First-principles data

Crystal & Space group & Case & Theory & Result \\
\hline
trigonal Br$_4$Cl$_2$Ge$_3$ & P$\bar{3}$m1 & +3.6% biaxial (0001) strain at constant perpendicular cell length & LDA & electron band mass 0.47 m_0 \\
trigonal Hg$_2$Mn$_2$SeTe$_3$ & P3m1 & - & PET-OMat-S (machine-learned potential) & lowest optical phonon frequency at Γ (imaginary shown as negative) 21.19 cm⁻¹ \\
trigonal BaIrO$_6$Pt & P312 & +1% biaxial (0001) strain at constant perpendicular cell length & LDA & DOS near E$_F$ (about ±0.2 eV) 0.798 states/eV per atom; electron spin polarization in an energy window around E$_F$ 6.25 %; highest spin moment of any atom 0.400 μB \\
monoclinic O$_7$Si$_2$Ti$_2$ & C2/m & +1.5% [010] uniaxial strain & PBEsol+DMFT & largest screened d-shell local moment in the paramagnetic phase 0.961 μB; highest instantaneous on-site magnetic moment of the d electrons 1.304 μB \\
orthorhombic AgAuIn$_4$La$_2$ & Amm2 & - & PET-OMat-S (machine-learned potential) & formation energy from the elements -0.52 eV per atom \\
hexagonal AlNaO$_2$ & P6$_3$/mmc & - & PBEsol+D3 & computed minimum direct band gap 1.820 eV \\
RuNi2Ge4 & R-3m & - & PBEsol & formation energy from the elements -0.22 eV per atom \\
monoclinic Lu$_2$O$_6$PtZn & C2/m & using the La$_2$ZnPtO$_6$ cell parameters & HSE06 & electron band mass 1.44 m_0 \\
Rh4Zn3As & I4/mmm & - & optB88-vdW & DOS near E$_F$ (about ±0.2 eV) 0.274 states/eV per atom \\
trigonal IrRu$_7$W$_2$ & P3m1 & - & SevenNet-0 (machine-learned potential) & bulk modulus B 293 GPa \\
rhombohedral AuGa$_3$Zr$_2$ & R$\bar{3}$m & - & r2SCAN & volume per atom 17.4 Å3/atom \\
monoclinic PtSSe$_3$Sn & Pm & - & GW (G0W0@r2SCAN) & computed E$_{gap}$ 1.39 eV \\